HSE gives a neutral Ti vacancy (site 2 of 2) in Ti4AgAl5 in P4/mmm (40-atom cell, from the pure elements) (remark: doubtful: it includes the strain energy of another functional's geometry) a formation energy E$_{f}$ of 1.84 eV.
DFT-LDA predicts that a neutral B interstitial defect (B$_{i}$) in ZrCuAl in P$\bar{6}$m2 (36-atom cell, from the pure elements) (remark: doubtful: it includes the strain energy of another functional's geometry) has a formation energy E$_{f}$ of 0.01 eV.
OFR2 predicts that a neutral Zr antisite on the Ru site (Zr$_{Ru}$) (next to 4 Hf and 4 Zr) in Hf$_{3}$ZrRu$_{4}$ in Pmmm (32-atom cell, from the pure elements) (remark: doubtful: it includes the strain energy of another functional's geometry) has a formation energy E$_{f}$ of 2.68 eV.
HSE gives a neutral Pd antisite on the Cu site (Pd$_{Cu}$) (site 2 of 3) in Sr$_{2}$PdCu$_{4}$Sb$_{3}$ in P$\bar{4}$m2 (30-atom cell, from the pure elements) (remark: doubtful: it includes the strain energy of another functional's geometry) a formation energy E$_{f}$ of -0.69 eV.
r2SCAN+D3(BJ) predicts that a neutral Pt vacancy (V$_{Pt}$) in PtSTe in C2/m (36-atom cell, from the pure elements) has a formation energy E$_{f}$ of 2.63 eV.
r²SCAN gives the neutral Cu self-interstitial (Cu$_{i}$) in Cs$_{2}$Cu$_{3}$HfF$_{12}$ in R$\bar{3}$m (36-atom cell, from the pure elements) (remark: not the ground state; doubtful) a formation energy E$_{f}$ of 1.62 eV.
PET-OMat-S (machine-learned potential) gives a neutral P vacancy (V$_{P}$) in Ga$_{3}$NP$_{2}$ in I$\bar{4}$m2 (30-atom cell, from the pure elements) a formation energy E$_{f}$ of 2.14 eV.
r²SCAN gives a neutral P vacancy (V$_{P}$) (next to 2 Al and 2 In) in InAl$_{7}$P$_{3}$As$_{5}$ in Cm (48-atom cell, from the pure elements) a formation energy E$_{f}$ of 3.53 eV.
MACE-MPA-0 (machine-learned potential) predicts that a neutral Ca-on-Na antisite in Na3Ca3InP4 in P63mc (44-atom cell, from the pure elements) has a formation energy E$_{f}$ of -1.02 eV.
r2SCAN+D3(BJ) predicts that a neutral Na vacancy (site 1 of 2) in NaMoO2 in P-1 (32-atom cell, from the pure elements) has a formation energy E$_{f}$ of 1.34 eV.
MS-PBEl gives a neutral Mo vacancy (V$_{Mo}$) in BaMo$_{6}$Te$_{8}$ in R$\bar{3}$ (30-atom cell, from the pure elements) (remark: doubtful: it includes the strain energy of another functional's geometry) a formation energy E$_{f}$ of 2.08 eV.
GGA-PBEsol predicts that a neutral Sb vacancy (V$_{Sb}$) in FePd$_{5}$Sb in P4/mmm (28-atom cell, from the pure elements) has a formation energy E$_{f}$ of 3.54 eV.
r²SCAN predicts that a neutral Sc antisite on the Pt site (Sc$_{Pt}$) (14-fold site) in Mg$_{2}$Sc$_{2}$Pt$_{3}$ in R$\bar{3}$m (49-atom cell, from the pure elements) (remark: doubtful) has a formation energy E$_{f}$ of 2.02 eV.
r²SCAN gives a neutral Ba vacancy (site 1 of 3) in Ba5Sr4Ca4 in P-1 (26-atom cell, from the pure elements) a formation energy E$_{f}$ of 1.03 eV.
r2SCAN+SOC gives a neutral Ir interstitial in CaTi2Ir3 in P4/mmm (54-atom cell, from the pure elements) (remark: doubtful: it includes the strain energy of another functional's geometry) a formation energy E$_{f}$ of 3.33 eV.
HSE gives a neutral La vacancy (V$_{La}$) in LaNiGe in P6$_{3}$/mmc (24-atom cell, from the pure elements) (remark: doubtful: it includes the strain energy of another functional's geometry) a formation energy E$_{f}$ of 4.99 eV.